Q: What does r2SCAN give for SrBiO$_3$ (space group No. 148)?
A: The elastic constant (C15) is 6.4 GPa.